First-principles data

MnCo4Al5(110) [P4/mmm] (6.0 Å thick film) was studied in optPBE-vdW, where its density of electronic states g(E) within roughly 0.2 eV on either side of the Fermi level equals 0.769 states/eV per atom, its spin polarization near EF equals -10.10 % and its largest on-site spin moment equals 2.896 μ_B.

The (100) surface of Co2PtNi3Al6 [P2/m] (12.2 Å film) was studied in r2SCAN meta-GGA, where its workfunction equals 4.76 eV.

Rb2KNb3O9 [P3m1] was studied in SevenNet-0+D3(BJ) (machine-learned potential), where its E_f equals -2.49 eV per atom.

A neutral interstitial Li atom (Li_i) in NiTeO4 [Imma] (simulation box of 24 atoms) was studied in DFT (PBEsol) (remark: not the ground state; doubtful: the moment doesn't fit the electron count, so bands are partly filled on this k-mesh), where its total spin magnetic moment of the cell equals 8.664 μ_B and its largest on-site spin moment equals 1.547 μ_B.

Within HSE06 hybrid DFT, the (110) surface of Y5PdIn4 [P4/mmm] (9.9 Å film) is found to have a workfunction of 3.42 eV.

Within DFT-LDA, NbCr(110) [Pm-3m] (6.5 Å thick film) is found to have a magnetic moment of 0.46 μ_B/atom.

Zr incorporated on the Y sublattice (Zr_Y) (5-fold site) in Y4C5 [Pbam] (1 of 16 replaced) was studied in r²SCAN+SOC (remark: doubtful: the cells may differ in a second way, such as a distortion that only some of them made, so their differences needn't come from the stated change), where its density of electronic states g(E) within roughly 0.4 eV on either side of the Fermi level equals 0.289 states/eV per atom.

Within vdW-DF3-opt2, Au3AgSn2(100) [Cmcm] (12.0 Å thick film) is found to have a density of electronic states g(E) within roughly 0.2 eV on either side of the Fermi level of 0.320 states/eV per atom.

The (100) surface of Ni5Sn [Cmmm] (7.3 Å film) was studied in DFT (PBEsol), where its density of electronic states g(E) within roughly 0.2 eV on either side of the Fermi level equals 1.478 states/eV per atom, its spin polarization near EF equals -33.97 % and its largest on-site spin moment equals 0.247 μ_B.

Within DSH, a neutral vacant Cr site (Va_Cr) in NaCaCrH6 [F-43m] (simulation box of 36 atoms) (remark: doubtful: the moment doesn't fit the electron count, so bands are partly filled on this k-mesh) is found to have a calculated largest energy gap near the Fermi level of 3.507 eV, a calculated energy gap between occupied and unoccupied states of 0.000 eV, a total spin magnetic moment of the cell of 8.5 μ_B and a largest on-site spin moment of 2.420 μ_B.

Within DFT (PBEsol), KAg2SbSe4(100) [I-42m] (14.0 Å thick film) is found to have an ionization potential (IP) of 4.61 eV.

BeZn4S3Te2 [R3m] was studied in DFT-LDA, where its calculated smallest direct gap equals 0.325 eV.

Within MACE-MPA-0 (machine-learned potential), ZnGeN2 [I-42d] is found to have a K0 of 169 GPa.

In incorporated on the Mg sublattice (In_Mg) in spinel Mg2VO4 (1 of 8 replaced) was studied in r2SCAN meta-GGA (remark: doubtful: it includes the strain energy of another functional's geometry), where its substitutional energy equals 3.49 eV.

Within rVV10, a freestanding sheet of TaNiTe2 [Pmna] (1 ML) is found to have a cleaving energy of 0.48 J m⁻².

Within r2SCAN meta-GGA, Ga substituting for Mg in KMgTlSiTe4 [I222] (1 in 4) is found to have a substitutional energy of 1.94 eV.